| compound | space group | system | theory | remark | result |
|---|---|---|---|---|---|
| trigonal In4TeSe2S | P3m1 | P substitutional on S (P_{S}), 1/4 substitution | DFT-HSE06 | - | computed width of the largest electronic gap close to EF 0.585 eV; computed energy gap between occupied and unoccupied states 0.000 eV |
| YTaC2 | R-3m | (11-20) surface, 6.5 Å film | DFT-PBE | - | mean density of states in a window of roughly ±0.2 eV centred on EF 0.201 states/eV per atom |
| rhombohedral Ga4C3 | R-3m | neutral vacant C site (Va_{C}) (6-fold site), 28-atom cell, C-rich growth conditions | PET-MAD-S 1.6 (machine-learned potential) | - | energy of formation 0.1 eV |
| hexagonal Sr2PtAgAs2 | P-6m2 | - | DFT-PBEsol | - | single-crystal elastic constant C33 82.54 GPa; single-crystal elastic constant C44 29.13 GPa |
| TiN | - | (001) slab, 10.6 Å thick film | DFT-PBE | - | surface energy γ 1.2 J/m^2 |
| trigonal Mg2Hg2Se3Te | P3m1 | Sb substitutional on Te (Sb_{Te}), 1/4 substitution | DFT-PBE | - | cell parameter a 4.406 Å; c-axis length 14.53 Å; mean dopant–neighbour distance over the 4 closest atoms 2.795 Å; per-atom volume change ΔV/V0 0.001 % |
| rock-salt PbSe | Fm-3m | (001) surface, 12.2 Å film | RPBE | doubtful: it includes the strain energy of another functional's geometry | surface energy γ 0.1 J/m^2 |
| tetragonal ordered Hf0.5Ti0.5N | P4/mmm | - | DFT (LDA) | - | mean density of states in a window of roughly ±0.4 eV centred on EF 0.392 states/eV per atom |